We ran HSE06 hybrid DFT on tetragonal K2MgCl2I2 (I4/mmm, tetragonal) (at 1.5 gigapascals) and found that its calculated band gap Eg is 4.88 eV.
When C12H16Cl4N2O6Pt (P-1) (at 4 GPa) is calculated with EV93, the calculated band gap Eg is 1.41 eV.
We ran SCAN on monoclinic ZrTa2SnSe8 (P2/m, monoclinic) (ε_[010] = +2%, uniaxial) and found that its calculated band gap Eg is 0.00 eV.
When tetragonal LaRuMnSi2 (I-4m2, tetragonal) is calculated with HSE12s, the calculated band gap Eg is 0.00 eV.
We ran r2SCAN meta-GGA on orthorhombic Ti2Cu3Ga (Cmmm, orthorhombic) and found that its calculated band gap Eg is 0.00 eV.
When triclinic C6H14AgN4O12 (P-1, triclinic) (biaxial ε∥ = -1%, (001) plane) is calculated with r²SCAN+D3(BJ), the calculated band gap Eg is 0.00 eV.
We ran GLLB-SC on Mg2HgZnS4 (I-42m) (+0.75% shear strain between [100] and [001]) and found that its calculated band gap Eg is 3.23 eV.
When rhombohedral tin disulfide (R-3m, rhombohedral) is calculated with HSE06+D3(BJ), the calculated band gap Eg is 2.28 eV. Experiment gives SnS2 (P-3m1) a band gap of 2.17 eV.
When orthorhombic Y5PAs4 (Immm, orthorhombic) (in the La5PAs4 lattice) is calculated with AM05, the calculated band gap Eg is 0.00 eV.
When tetragonal TaNbSn4 (I422, tetragonal) (biaxial ε∥ = +3%, (110) plane) is calculated with HSE06 hybrid DFT, the calculated band gap Eg is 0.00 eV.
We ran OFR2 on monoclinic Cu2Hf3Si4 (C2/m, monoclinic) and found that its calculated band gap Eg is 0.00 eV.
We ran DFT (PBEsol) on Ta4PdCu (P4/mmm) and found that its calculated band gap Eg is 0.00 eV.
We ran r2SCAN meta-GGA on Ga7As3Bi4 (R3m) (on the lattice of Al7As3Bi4) and found that its calculated band gap Eg is 0.00 eV.
We ran r2SCAN meta-GGA on orthorhombic VPdAu (Pmmm, orthorhombic) (ε_[001] = -1%, uniaxial) and found that its calculated band gap Eg is 0.00 eV.
We ran DFT (PBEsol) on rhombohedral PtCoSi4 (R-3m, rhombohedral) and found that its calculated band gap Eg is 0.00 eV.
We ran DD-RSH-CAM on orthorhombic C6H13ClN2 (Cmc21, orthorhombic) (at 1 gigapascals) and found that its calculated band gap Eg is 8.39 eV.